{"compound": "InGaZnO4 (amorphous, low density, 5.24 g/cm³)", "system": "O atom (neighbours Ga at 1.89 Å (which has 3 O), Zn at 1.97 Å (4 O), In at 2.04 Å (5 O); 3.16 Å from the defect) at an O vacancy (charge +1; the missing O was bonded to 2 Ga and 1 Zn; nearest metals Zn at 1.8 Å, Ga at 1.8 Å, Ga at 2.8 Å, Ga at 3.7 Å and In at 3.9 Å)", "method": "r2SCAN", "remark": "a learned potential made the glass; this form is never the stable one in HSE06", "s-orbital spin population in the atom's PAW sphere [electrons]": 0.004, "p-projected spin density integrated over the atomic PAW sphere [electrons]": 0.056}
{"compound": "amorphous InGaZnO_x (In/Ga/Zn molar ratio 1/2/1)", "system": "In atom (neighbours O at 2.06, 2.15, 2.15 and 2.35 Å; H at 1.86 Å; nearest metal Ga at 2.92 Å; 1.86 Å from the defect) at an O vacancy holding one H (charge 0; as H on metal; the missing O was bonded to 2 In and 1 Ga; nearest metals Zn at 1.7 Å, Ga at 1.9 Å, In at 2.4 Å, In at 2.5 Å and In at 3.8 Å)", "method": "HSE06 on r2SCAN geometries", "remark": "a learned potential made the glass; it may ionize in a larger cell; this form is never the stable one in HSE06", "s-orbital spin population in the atom's PAW sphere [electrons]": 0.071, "p-projected spin density integrated over the atomic PAW sphere [electrons]": 0.048, "nd↑ − nd↓ in the atom's PAW sphere [electrons]": 0.007}
{"compound": "amorphous InGaZnO_x (In/Ga/Zn molar ratio 3/1/1)", "system": "Ga atom (neighbours O at 1.86, 1.87, 1.88 and 1.89 Å; nearest metal Ga at 2.98 Å; 3.97 Å from the defect) at an O vacancy holding one H (charge 0; as H on metal; the missing O was bonded to 2 In, 1 Ga and 1 Zn; nearest metals In at 2.0 Å, In at 2.1 Å, In at 2.5 Å, Zn at 2.6 Å and Ga at 3.2 Å)", "method": "LAK on r2SCAN geometries", "remark": "a learned potential made the glass; this form is never the stable one in HSE06", "s-orbital spin population in the atom's PAW sphere [electrons]": 0.003, "p-projected spin density integrated over the atomic PAW sphere [electrons]": 0.004, "nd↑ − nd↓ in the atom's PAW sphere [electrons]": 0.002}
{"compound": "amorphous In-Ga-Zn oxide (In:Ga:Zn = 1:3:2)", "system": "H atom (neighbours Zn at 1.68 Å (which has 3 O), Ga at 1.73 Å (3 O); nearest O at 2.58 and 2.83 Å) at an O vacancy holding one H (charge 0; as H on metal; the missing O was bonded to 2 Ga and 1 Zn; nearest metals Ga at 1.6 Å, Ga at 1.9 Å, Zn at 2.2 Å, Ga at 3.2 Å and Ga at 3.3 Å)", "method": "LAK on r2SCAN geometries", "remark": "a learned potential made the glass; this form is never the stable one in HSE06", "s-orbital spin population in the atom's PAW sphere [electrons]": 0.056}
{"compound": "amorphous Ga-Zn oxide (Ga:Zn = 1:5)", "system": "Ga atom (neighbours O at 1.85, 1.86 and 1.88 Å; nearest metal Zn at 2.89 Å; 1.75 Å from the defect) with the most spin in its sphere at an O vacancy holding one H (charge 0; as H on metal; the missing O was bonded to 1 Ga and 3 Zn; nearest metals Ga at 1.7 Å, Zn at 2.1 Å, Zn at 2.1 Å, Zn at 2.5 Å and Ga at 3.2 Å)", "method": "HSE06 on r2SCAN geometries", "remark": "a learned potential made the glass; this form is never the stable one in HSE06", "s-orbital spin population in the atom's PAW sphere [electrons]": 0.117, "p-projected spin density integrated over the atomic PAW sphere [electrons]": 0.121, "nd↑ − nd↓ in the atom's PAW sphere [electrons]": 0.007}
{"compound": "amorphous InGaZnO_x (In/Ga/Zn molar ratio 1/3/6)", "system": "In atom (neighbours O at 2.07, 2.07, 2.12, 2.13 and 2.20 Å; nearest metal Zn at 3.18 Å; 5.12 Å from the defect) at an O vacancy (charge +1; the missing O was bonded to 2 Ga and 1 Zn; nearest metals Ga at 1.1 Å, Ga at 2.1 Å, Zn at 2.4 Å, Zn at 3.1 Å and Zn at 3.6 Å)", "method": "r2SCAN", "remark": "a learned potential made the glass; this form is never the stable one in HSE06", "s-orbital spin population in the atom's PAW sphere [electrons]": 0.001, "p-projected spin density integrated over the atomic PAW sphere [electrons]": 0.001, "nd↑ − nd↓ in the atom's PAW sphere [electrons]": 0.001}
{"compound": "a-InGaO (In:Ga = 1:2)", "system": "Ga atom (neighbours O at 1.88, 1.94, 2.11 and 2.12 Å; nearest metal Ga at 2.87 Å; 1.88 Å from the defect) with the most spin in its sphere at an O vacancy (charge +1; the missing O was bonded to 2 In and 1 Ga; nearest metals Ga at 1.9 Å, In at 2.7 Å, Ga at 3.0 Å, Ga at 3.2 Å and In at 3.2 Å)", "method": "LAK on r2SCAN geometries", "remark": "a learned potential made the glass; it may ionize in a larger cell; this form is never the stable one in HSE06", "s-orbital spin population in the atom's PAW sphere [electrons]": 0.201, "p-projected spin density integrated over the atomic PAW sphere [electrons]": 0.115, "nd↑ − nd↓ in the atom's PAW sphere [electrons]": -0.005}
{"compound": "a-GaZnO (Ga:Zn = 5:1)", "system": "Ga atom (neighbours O at 1.87, 1.89, 1.89 and 1.96 Å; H at 1.74 Å; nearest metal Ga at 2.87 Å; 1.74 Å from the defect) at an O vacancy holding one H (charge 0; as H on metal; the missing O was bonded to 3 Ga; nearest metals Ga at 1.6 Å, Ga at 1.8 Å, Ga at 2.3 Å, Ga at 3.4 Å and Ga at 3.5 Å)", "method": "LAK on r2SCAN geometries", "remark": "a learned potential made the glass; this form is never the stable one in HSE06", "s-orbital spin population in the atom's PAW sphere [electrons]": 0.010, "p-projected spin density integrated over the atomic PAW sphere [electrons]": 0.012, "nd↑ − nd↓ in the atom's PAW sphere [electrons]": 0.005}
{"compound": "a-InGaO (In:Ga = 1:1)", "system": "In atom (neighbours O at 2.05, 2.09, 2.12 and 2.17 Å; nearest metal Ga at 3.00 Å; 2.14 Å from the defect) with the most spin in its sphere at an O vacancy (charge +1; the missing O was bonded to 3 In and 1 Ga; nearest metals Ga at 2.1 Å, In at 2.1 Å, In at 2.3 Å, In at 2.5 Å and Ga at 3.3 Å)", "method": "LAK on r2SCAN geometries", "remark": "a learned potential made the glass; this form is never the stable one in HSE06", "s-orbital spin population in the atom's PAW sphere [electrons]": 0.077, "p-projected spin density integrated over the atomic PAW sphere [electrons]": 0.077, "nd↑ − nd↓ in the atom's PAW sphere [electrons]": 0.006}
{"compound": "amorphous In-Ga-Zn oxide (In:Ga:Zn = 5:1:3)", "system": "In atom (neighbours O at 2.15, 2.16, 2.16, 2.19 and 2.29 Å; nearest metal In at 3.13 Å; 2.47 Å from the defect) at an O vacancy (charge +1; the missing O was bonded to 2 In, 1 Ga and 1 Zn; nearest metals Ga at 2.1 Å, In at 2.2 Å, In at 2.5 Å, Zn at 2.5 Å and In at 3.5 Å)", "method": "r2SCAN", "remark": "a learned potential made the glass; the structure isn't a minimum in HSE06; it may ionize in a larger cell; this form is never the stable one in HSE06", "s-orbital spin population in the atom's PAW sphere [electrons]": 0.025, "p-projected spin density integrated over the atomic PAW sphere [electrons]": 0.015, "nd↑ − nd↓ in the atom's PAW sphere [electrons]": 0.005}
{"compound": "amorphous InGaZnO_x (In/Ga/Zn molar ratio 3/1/2)", "system": "In atom (neighbours O at 2.08, 2.11, 2.13, 2.20 and 2.34 Å; H at 2.01 Å; nearest metal Zn at 3.12 Å; 2.01 Å from the defect) at an O vacancy holding two H (charge +1; as two H on metals; the missing O was bonded to 2 In, 1 Ga and 1 Zn; nearest metals In at 2.1 Å, In at 2.1 Å, Ga at 2.3 Å, Zn at 2.8 Å and Ga at 3.3 Å)", "method": "HSE06 on r2SCAN geometries", "remark": "a learned potential made the glass; this form is never the stable one in HSE06", "s-orbital spin population in the atom's PAW sphere [electrons]": -0.002, "p-projected spin density integrated over the atomic PAW sphere [electrons]": -0.002, "nd↑ − nd↓ in the atom's PAW sphere [electrons]": -0.001}
{"compound": "amorphous InGaZnO_x (In/Ga/Zn molar ratio 1/1/2)", "system": "O atom (neighbours Ga at 1.82 Å (which has 4 O), Zn at 1.89 Å (4 O), Zn at 1.92 Å (3 O); 2.69 Å from the defect) at interstitial H (charge 0; as H on metal; nearest metals Zn at 1.6 Å, Zn at 2.1 Å, Zn at 2.8 Å, Zn at 3.2 Å and In at 3.3 Å)", "method": "HSE06 on r2SCAN geometries", "remark": "a learned potential made the glass; the structure isn't a minimum in HSE06; this form is never the stable one in HSE06", "s-orbital spin population in the atom's PAW sphere [electrons]": 0.006, "p-projected spin density integrated over the atomic PAW sphere [electrons]": 0.064}
{"compound": "a-InZnO (In:Zn = 1:3)", "system": "O atom (neighbours Zn at 1.92 Å (which has 4 O), Zn at 2.02 Å (4 O), Zn at 2.04 Å (4 O), In at 2.16 Å (5 O); 2.46 Å from the defect) at interstitial H (charge 0; as H on metal; nearest metals Zn at 1.8 Å, Zn at 1.8 Å, Zn at 2.4 Å, Zn at 3.0 Å and Zn at 3.1 Å)", "method": "HSE06 on r2SCAN geometries", "remark": "a learned potential made the glass; the structure isn't a minimum in HSE06; this form is never the stable one in HSE06", "s-orbital spin population in the atom's PAW sphere [electrons]": 0.004, "p-projected spin density integrated over the atomic PAW sphere [electrons]": 0.094}
{"compound": "amorphous In-Ga-Zn oxide (In:Ga:Zn = 4:2:3)", "system": "In atom (neighbours O at 2.11, 2.16, 2.18 and 2.28 Å; nearest metal In at 3.16 Å; 3.2 Å from the defect) with the most spin in its sphere at an O vacancy (charge +1; the missing O was bonded to 2 In and 2 Zn; nearest metals In at 2.0 Å, Zn at 2.2 Å, Zn at 2.6 Å, In at 3.2 Å and In at 3.5 Å)", "method": "HSE06 on r2SCAN geometries", "remark": "a learned potential made the glass; it may ionize in a larger cell; this form is never the stable one in HSE06", "s-orbital spin population in the atom's PAW sphere [electrons]": 0.142, "p-projected spin density integrated over the atomic PAW sphere [electrons]": 0.034, "nd↑ − nd↓ in the atom's PAW sphere [electrons]": 0.006}
{"compound": "amorphous Ga2O3", "system": "H atom (nearest O at 0.988 and 2.83 Å; its O has Ga at 1.93 Å (which has 4 O), Ga at 1.94 Å (4 O)) at an O vacancy holding two H (charge +1; as one H on metal and a hydroxyl; the missing O was bonded to 3 Ga; nearest metals Ga at 1.9 Å, Ga at 1.9 Å, Ga at 2.5 Å, Ga at 3.3 Å and Ga at 3.5 Å)", "method": "r2SCAN", "remark": "a learned potential made the glass; this form is never the stable one in HSE06", "s-orbital spin population in the atom's PAW sphere [electrons]": 0.000}
{"compound": "a-InZnO (In:Zn = 1:2)", "system": "In atom (neighbours O at 2.05, 2.12, 2.14, 2.27 and 2.49 Å; nearest metal In at 3.16 Å; 4.11 Å from the defect) at interstitial H (charge 0; as H on metal; nearest metals Zn at 1.7 Å, Zn at 1.8 Å, In at 2.3 Å, In at 2.7 Å and Zn at 3.5 Å)", "method": "HSE06 on r2SCAN geometries", "remark": "a learned potential made the glass; this form is never the stable one in HSE06", "s-orbital spin population in the atom's PAW sphere [electrons]": 0.001, "p-projected spin density integrated over the atomic PAW sphere [electrons]": 0.002, "nd↑ − nd↓ in the atom's PAW sphere [electrons]": 0.001}